DFT results

MS2 predicts that a neutral Te vacancy in 2H-MoTe2 in P63/mmc (24-atom cell, Te-rich) (remark: doubtful: it includes the strain energy of another functional's geometry) has a formation energy E_f of 3.05 eV.

DFT-LDA gives a neutral As antisite on the Ge site (As_Ge) (site 2 of 2) in Ge2SbAsTe5 in P3m1, no. 156 (36-atom cell, from the pure elements) (remark: doubtful: it includes the strain energy of another functional's geometry) a formation energy E_f of 0.60 eV.

PBE+D3(BJ) gives a neutral Se vacancy (V_Se) in Nb2S2SeTe in P3m1, no. 156 (24-atom cell, from the pure elements) a formation energy E_f of 2.60 eV.

r2SCAN meta-GGA predicts that a neutral Al vacancy (site 2 of 2) in dhcp Al in P63/mmc (36-atom cell, from the pure elements) (remark: doubtful) has a formation energy E_f of 0.90 eV.

r2SCAN meta-GGA predicts that neutral H in an interstitial position (H_i) in W4GeSi7 in Amm2, no. 38 (36-atom cell, from the pure elements) has a formation energy E_f of 1.55 eV.

DFT (PBE) gives a neutral Zn vacancy (V_Zn) in wurtzite zinc oxide in P63mc, no. 186 (36-atom cell, Zn-rich) a formation energy E_f of 5.24 eV.

DFT (PBE) gives a neutral Se vacancy (V_Se) (next to 4 Zn) in Zn5CdS4Se2 in P3m1, no. 156 (36-atom cell, from the pure elements) a formation energy E_f of 3.35 eV.

DFT (PBEsol) predicts that a neutral N vacancy (V_N) (site 5 of 5) in In2Sc2YN5 in R3m, no. 160 (30-atom cell, from the pure elements) (remark: doubtful: it includes the strain energy of another functional's geometry) has a formation energy E_f of 2.38 eV.

PET-OMAD-S (machine-learned potential) gives neutral H in an interstitial position (H_i) in WHfCN in P3m1, no. 156 (36-atom cell, from the pure elements) a formation energy E_f of -0.03 eV.

r2SCAN meta-GGA predicts that a neutral O vacancy (V_O) (site 4 of 4) in Zr2GeSiO8 in Cmm2, no. 35 (24-atom cell, from the pure elements) (remark: doubtful: it includes the strain energy of another functional's geometry) has a formation energy E_f of 5.05 eV.

DFT (PBE) predicts that a neutral Zr vacancy in ZrTiN2 in P4/mmm (32-atom cell, from the pure elements) has a formation energy E_f of 3.58 eV.

DFT (PBE) predicts that a neutral Mg antisite on the Na site (Mg_Na) in MgNaBO3 in C2/c, no. 15 (36-atom cell, from the pure elements) (remark: doubtful: it includes the strain energy of another functional's geometry) has a formation energy E_f of 2.34 eV.